{"compound": "TiAu2", "space_group": "I4/mmm", "system": "tungsten on the titanium site, on 1 of 9 sublattice sites", "method": "DFT-r2SCAN", "density of states within about 0.4 eV of the Fermi level [states/eV per atom]": 0.526, "spin polarisation near the Fermi level [%]": 39.67, "net spin moment of the cell [μB]": 4.452, "largest spin moment on one atom [μB]": 0.643}
{"compound": "Sc3Zr3MnBiSb", "space_group": "P-6", "method": "TM", "magnetic moment [μB per atom]": 0.2}
{"compound": "Hf2AlGe4", "space_group": "P-4m2", "system": "niobium on the hafnium site, on 1 of 8 sublattice sites", "method": "DFT-HSE06", "substitution energy [eV]": 0.4}
{"compound": "ordered HgS0.5Se0.5", "space_group": "I-42d", "method": "WC", "remark": "doubtful: it includes the strain energy of another functional's geometry", "formation energy [eV per atom]": -0.2}
{"compound": "KZnAs", "space_group": "P-6m2", "system": "P substituting for As, 1 in 12", "method": "PET-OMat-S (machine-learned potential)", "substitution energy [eV]": 0.0}
{"compound": "ilmenite-type ZnSiO3", "space_group": "R-3", "method": "DD-r²SCANH", "calculated widest gap near the Fermi level [eV]": 7.497, "calculated gap between filled and empty levels [eV]": 7.497}
{"compound": "Y4TaN5", "space_group": "I4", "method": "PET-OMat-S (machine-learned potential)", "shear modulus (Hill average) [GPa]": 115.5, "Young's modulus (Hill average) [GPa]": 275.8, "elastic constant C11 [GPa]": 347.5, "elastic constant C12 [GPa]": 87.34, "elastic constant C13 [GPa]": 70.71, "elastic constant C33 [GPa]": 228.1}
{"compound": "(010) Ba2SnBi2 surface", "space_group": "Immm", "system": "11.1 Å slab", "method": "DFT-HSE06", "remark": "doubtful: it includes the strain energy of another functional's geometry", "surface energy [J/m²]": 0.4}
{"compound": "dimolybdenum carbide (Mo2C)", "space_group": "Pnnm", "system": "(110)-oriented surface, 10.4 Å slab", "expt.": "Mo2C (phase not stated): work function 4.74 eV", "method": "DFT-r2SCAN", "work function [eV]": 3.9}
{"compound": "(110) VWGeSi3 surface", "space_group": "P4mm", "system": "9.0 Å slab", "method": "DFT-PBEsol", "surface energy [J/m²]": 2.3}
{"compound": "La5Rh2Au", "space_group": "Fmmm", "system": "Ru substituting for Rh, 1 in 8", "method": "DFT-PBEsol", "substitution energy [eV]": 0.7}
{"compound": "(10-10) Rb2NaP surface", "space_group": "P6_3/mmc", "system": "4.6 Å slab", "method": "DFT-r2SCAN", "surface energy [J/m²]": 0.2}
{"compound": "(110) V4MoIr5 surface", "space_group": "P4/mmm", "system": "7.7 Å slab", "method": "r²SCAN+SOC", "density of states within about 0.2 eV of the Fermi level [states/eV per atom]": 1.064}
{"compound": "La4As3Se", "space_group": "P2/c", "method": "r²SCAN+D4", "density of states within about 0.4 eV of the Fermi level [states/eV per atom]": 0.273}
{"compound": "Ta4Au", "system": "(001) slab, approximately 11 Å thick, {110} in cubic notation", "method": "DFT-r2SCAN", "density of states within about 0.2 eV of the Fermi level [states/eV per atom]": 0.796}
{"compound": "Mg3Y3AgZn2", "space_group": "P31m", "system": "neutral yttrium-site vacancy, 27-site supercell, all Δμ = 0 relative to the elemental phases", "method": "DFT-r2SCAN", "formation energy [eV]": 2.8}